Simulation summary

HSE06 with spin-orbit coupling run on trigonal ZrCuPS in #156 finished: calculated band-gap energy = 0.5 eV
HSE run on O3-Na3Ni2SbO6 finished: position of the strongest Raman peak (HSE06) = 641 cm⁻¹, Raman scattering efficiency of the strongest peak above 50 cm⁻¹ (HSE06) = 127.5 10⁻⁹ per cm and steradian, sum of HSE06 scattering efficiencies of all Raman peaks above 50 cm⁻¹ excluding longitudinal optical phonons = 151.2 10⁻⁹ per cm and steradian, integrated intensity of the strongest Raman mode normalized to the total spectral area, calculated with HSE06 = 84 %, frequency of the highest optical mode at Γ calculated with the HSE06 hybrid functional, neglecting LO–TO splitting = 641 cm⁻¹
Boltzmann equation in the hybrid HSE06 run on Lu2CrTh3O12 in Cmme, temperature: 300 finished: direction-averaged lattice thermal conductivity κ_lat at 300 K from the HSE06 phonon BTE = 5.84 W/(m·K), min. principal κL (300 K, BTE, HSE06) = 2.61 W/(m·K), κL anisotropy (max/min) at 300 K from the HSE06 phonon BTE = 2.94, mode-averaged relative phonon linewidth ⟨Γ/ω⟩ (HSE06 + BTE, 300 K) = 2.59 %, wave-like tunneling fraction of κL at 300 K from the Boltzmann transport equation with HSE06 = 12.20 %
r²SCAN run on PbGa2Al3TaO11 in P63mc finished: average volume per atom = 11 Å^3/atom
r2SCAN+rVV10 run on NbPTe in Immm finished: magnetic moment per atom = 0.0 μB per atom
r²SCAN run on trigonal Mn2Cu4Ga9 in #164 finished: average volume per atom = 15 Å^3/atom
r2SCAN+U run on triclinic Rh4NbV3O16 in #1 finished: bulk modulus K = 196 GPa
r2SCAN+rVV10 run on tetragonal La3SnO2 in #139 finished: ωp,mid/ωp,max (principal values) = 1, total solar absorptance of a smooth, flat surface = 58 %, visible light transmission (VLT) at 10 nm film thickness = 32 %, Q_LSP (−ε′/ε″) at 1064 nm = 0.00, reflectance at 1064 nm = 33 %, reflectivity difference ΔR between polarisations at λ = 1064 nm = 5 points
r²SCAN run on trigonal AlZr6N8 in #156 finished: reflectivity difference ΔR between polarisations at λ = 800 nm = 14 points
r²SCAN run on rhombohedral Li2Rh3As in #166 (remark: the magnetic order is undecided) finished: magnetic moment per atom = 0.1 μB per atom
GGA-PBEsol run on monoclinic MgZr2N3 in #15 finished: magnetic moment per atom = 0.0 μB per atom
r2SCAN with the coupling to phonons run on YZn10Al2 in Fmmm finished: electronic heat capacity coefficient γel (r2SCAN functional) = 9.13 mJ/(mol K²)